Computed values

Formula	Space group	Case	Functional	Remark	Result
OH⁻-induced Si–C bond scission in Si(OH)3–CH3 (low-k OSG cluster model) in aqueous solution	-	2 added explicit waters, c(etchant) = 1 mol/L, along the associative path	PBE0-D3(BJ)/SMD//B3LYP-D4	this method missed its lab check; the change with temperature is unreliable; B3LYP-D4 and ωB97M-V disagree, so the saddle may be misplaced	log10 of the Eyring rate per bond in s⁻¹ (80 °C, 1 mol/L of etchant) -5.9
silicon vacancy close to the Si(001)/Si2N2O interface	-	site with 4 bonded Si neighbours, 5.2 Å into Si from interface 1	HSE06	one site in one model	net spin moment (charge state -2) 0.00 μB; shortest distance across the vacancy, Si-Si (charge state -2) 2.56 Å
anatase TiO2 (I41/amd) with a 3.12% H fraction on the O sublattice (1.8×10²¹ cm⁻³)	-	regularly spaced neutral dopants, constrained to the pristine r2SCAN cell, no SO coupling	LAK on r2SCAN geometries	not checked against measurements; the Fermi level is uncertain	Fermi level above the conduction band edge 0.407 eV
reaction Al(iPr-amd)I* → Al(iPr-amd)* + I* on Al-terminated NiAl(100)	-	iPr-amd: N,N'-diisopropylacetamidinate	harmonic transition-state theory on rev-vdW-DF2	this method missed its lab check on barriers; the barrier may be far too high, as the top wasn't joined to the reactant; no saddle, as the path falls straight to the products	log10 of the forward rate constant in s⁻¹ (200 °C) 8.9; log10 of the forward rate constant in s⁻¹ (300 °C) 9.6; log10 of the forward rate constant in s⁻¹ (400 °C) 10.0; log10 of the backward rate constant in s⁻¹ (300 °C, per site at unit coverages) 7.0
a bilayer of GaSe-type Ga2SSe (Se-Ga-Ga-S from the bottom) on GaSe-type Ga2SSe (S-Ga-Ga-Se from the bottom) sliding from AbbA BccB to AbbA CaaC stacking	-	sites lettered from the bottom, anions in capitals	optB86b-vdW	not checked against measurements; sensitive to the choice of valence shells	interlayer binding energy 19.00 meV/Å²; sliding barrier 13.03 meV per unit cell; sliding barrier per area 1.108 meV/Å²; peak interlayer shear stress 263 MPa
hydroxylated monoclinic ZrO2 (-111) facet with 4.5 μ-OH groups per nm²	-	surface Zr atom (bonded to 6 O, and to N of the adsorbate; 1.3 Å below the adsorbate-free surface's top heavy atom) beside the adsorbed product of the step O-H* + O-Zr(C5H5)(NMe2)2* → (O)2Zr(C5H5)(NMe2)* + HNMe2 (earlier: ZrCp(NMe2)3 binds at O-H and loses NMe2 as HNMe2), θ = 0.75 nm⁻²	r2SCAN+rVV10	the product may have lower forms	shortest bond length Zr-O 2.08 Å; longest bond length Zr-O 2.25 Å; bond length Zr-N (to the adsorbate) 2.40 Å
am-InGaZnO4 with a surface OH concentration of 6.9 per nm²	-	N atom (bonded to 2 C and Ga; accepting an H bond from O) of intact adsorbed Ga(NMe2)3, θ = 0.86 nm⁻²	r2SCAN ΔSCF on r2SCAN+rVV10 geometries	not checked against measurements; one small patch, and a learned potential made the glass; the surface is metastable, as it has a lower form; a bond of the surface opens	core-level N 1s binding-energy shift (relative to N bonded to 2 C and Ga in gaseous Ga(NMe2)3) -0.21 eV; initial-state part of the N 1s shift (relative to N bonded to 2 C and Ga in gaseous Ga(NMe2)3) 0.70 eV; final-state (screening) part of the N 1s shift (relative to N bonded to 2 C and Ga in gaseous Ga(NMe2)3) -0.91 eV
EtOH adsorbed on bare tetragonal W2N(001), of the β-Mo2N type	-	coverage 0.68 per nm², intact	vdW-DF2	the same calculation in r2SCAN+rVV10 missed its lab check; the surface is metastable, as it has a lower form	adsorption energy (negative if bound) -1.03 eV
Br/Si0.5Ge0.5(100)-p(2×2) (buckled dimers) at 8.2 Br nm⁻², from the clean surface	-	removal of one surface atom as SiBr4(g), 1.23 nm² supercell	r2SCAN+rVV10	not checked against measurements; a rebuilt layer, which a real surface needn't reach; an upper bound; one random arrangement of the alloy	removal energy (at the easiest site found, with any ligands taken from the surface) 2.74 eV
Mo(110)/wz-Al0.67Sc0.33N(0001)/Mo(110) heterostructure under short-circuit conditions	-	8 cation planes thick, ordered alloy with zigzag chains of the rarer cation, bcc Mo strained to fit the film, abrupt single-domain model, with 1 N removed and 1 O added for each outermost cation at its top interface, at the top electrode	r2SCAN+rVV10	this method missed its lab check; includes any change in the interface's bonding	change in the electron barrier on polarization switching (pointing away from the electrode minus toward it) 0.09 eV; effective screening length 0.004 Å
cubic diamond (C)	-	substitutional selenium impurity, charge state +1, 1 unpaired electron, free-carrier scattering neglected, defect concentration 1 × 10²⁰ cm⁻³	r2SCAN + T-matrix and Boltzmann transport	this method missed its lab check on dopants that give free carriers; leaves out scattering by the defect's spin or reorientation	reduction of the lattice thermal conductivity at 300 K 84 %; added thermal resistivity at 300 K 2.2 m K/kW
second saddle point on the path by which F⁻ cleaves the Si–Ge bond of the SiGe model compound Si(OH)F2-GeH3 in water	-	3 further explicit waters, etchant at 1 mol/L, associative path; at this point: Si-Ge breaks	ωB97M-V/SMD//B3LYP-D4	-	Si-Ge Wiberg bond order (bond to the leaving group) 0.18; intrinsic atomic orbital charge on the central Si 2.05 e; intrinsic atomic orbital charge on the leaving Ge -0.34 e
clean Co(0001)	-	band of the antisymmetric deformation of CH3 bonded to C (2 modes per cell) at the reacting site after the step EtSH → SEt* + H* (EtSH dissociates at a bond to H), 0.8 nm² surface cell	rev-vdW-DF2	not checked against measurements; the product may have lower forms	infrared intensity (per cell, field normal to the surface) 2.9 km/mol
Co65W35 with an amorphous structure	-	liquid-quenched, initial magnetic moments all aligned	PBEsol	not fully relaxed; a learned potential made the glass	typical distance from W to the nearest W 2.71 Å; typical distance from W to the nearest Co 2.39 Å; typical distance from Co to the nearest Co 2.32 Å
Rh(CH2CHCH2)(CO)2 on the (111) surface of rhodium precovered with 7.9 oxygen atoms per nm²	-	supercell area of 1.01 nm²	r2SCAN+rVV10//rev-vdW-DF2	the same calculation in rev-vdW-DF2 missed its lab check on clean surfaces; the layer rearranges into a higher form than its reference, and a lower one may exist; the search may have missed a lower arrangement of the layer; the slab's lower magnetic state isn't used	adsorption energy (negative if bound) -2.57 eV; change in adsorption energy from the clean surface (positive if weaker) 1.21 eV
VN	P-6m2, No. 187	iridium diffusing by the vacancy mechanism, substitutional on the N site, paired with V_N	r2SCAN	not checked against measurements; an upper bound; activation energies built on it missed their lab check	migration barrier (in all three dimensions) 3.90 eV; top of the highest hop in which the guest moves (above the lowest guest-vacancy pair) 1.03 eV